We ran MACE-MPA-0 (machine-learned potential) on a neutral hafnium vacancy defect (Vac_Hf) (site 1 of 2) in ordered Hf0.75Zr0.25O2 in #25 (24 atoms per supercell, pure elements as reference) and found that its energy of formation is 15.86 eV.
When a neutral Si-on-W antisite (site 1 of 2) in WSiC2 in P3m1 (32-atom cell, from the pure elements) is calculated with rSCAN (remark: doubtful: it includes the strain energy of another functional's geometry), the energy of formation is -0.39 eV.
We ran PBE on a neutral selenium vacancy defect (Vac_Se) (site 1 of 3) in ordered ZnSe0.5Te0.5 in #156 (36 atoms per supercell, pure elements as reference) and found that its energy of formation is 3.19 eV.
When a neutral silicon vacancy defect (Vac_Si) in ordered Ge0.75Si0.25 in #187 (supercell size: 32 atoms, chemical potential limit: Si-rich) is calculated with MACE-MPA-0 (machine-learned potential), the energy of formation is 1.91 eV.
When a neutral Te-on-Se antisite (site 1 of 4) in TaW3Se4Te4 in P3m1 (36-atom cell, from the pure elements) is calculated with PET-MAD-S 1.6 (machine-learned potential) (remark: doubtful: it includes the strain energy of another functional's geometry), the energy of formation is 0.71 eV.
We ran MACE-MPA-0 (machine-learned potential) on a neutral oxygen vacancy defect (Vac_O) (4-fold site) in ordered Hf0.5Zr0.25Ti0.25O2 in #82 (24 atoms per supercell, pure elements as reference) and found that its energy of formation is 5.22 eV.
When a neutral phosphorus-on-boron antisite (P_B) in cubic BP (supercell size: 54 atoms, chemical potential limit: P-rich) is calculated with PBEsol (remark: doubtful), the energy of formation is 2.38 eV.
When a neutral gold vacancy defect (Vac_Au) (site 1 of 2) in PdAu3 in #139 (supercell size: 32 atoms, chemical potential limit: Au-rich) is calculated with PBEsol, the energy of formation is 1.16 eV.
When a neutral Si vacancy (site 2 of 6) in HfZr2TiSi8 in Cm (24-atom cell, from the pure elements) is calculated with PBE, the energy of formation is 1.09 eV.
We ran PBE on a neutral O interstitial in rock-salt HfN in Fm-3m (32-atom cell, N-rich) (remark: doubtful) and found that its energy of formation is -0.28 eV.
We ran PBE on a neutral palladium-on-selenium antisite (Pd_Se) in PdSe in #164 (supercell size: 36 atoms, chemical potential limit: Pd-rich) (remark: doubtful: it includes the strain energy of another functional's geometry) and found that its energy of formation is 0.68 eV.
We ran r²SCAN on a neutral C-on-N antisite in HfTaCN in R3m (28-atom cell, from the pure elements) and found that its energy of formation is 1.12 eV.
When a neutral arsenic vacancy defect (Vac_As) (next to 4 Ga) in ordered Ga0.6Al0.4P0.4As0.6 in #8 (30 atoms per supercell, pure elements as reference) is calculated with PW91 (remark: doubtful: it includes the strain energy of another functional's geometry), the energy of formation is 2.72 eV.
When a neutral selenium-on-sulfur antisite (Se_S) in ordered In0.5Ga0.5S0.5Se0.5 in #187 (32 atoms per supercell, pure elements as reference) is calculated with PBEsol+D3(BJ) (remark: doubtful: it includes the strain energy of another functional's geometry), the energy of formation is 0.29 eV.
We ran LAK on a neutral beryllium vacancy defect (Vac_Be) (site 2 of 3) in Be3Cu in #12 (supercell size: 24 atoms, chemical potential limit: Cu-rich) (remark: doubtful: it includes the strain energy of another functional's geometry) and found that its energy of formation is 0.80 eV.
When a neutral scandium interstitial (Sc_i) in Li5ScN2Te in #123 (36 atoms per supercell, pure elements as reference) is calculated with LDA, the energy of formation is -0.72 eV.